According to RPBE, the (001) face of orthorhombic BaZn₂As₂ (remark: on (001), next to As, Ba and Zn) has an energy of H2's fragments side by side in RPBE of -0.01 eV.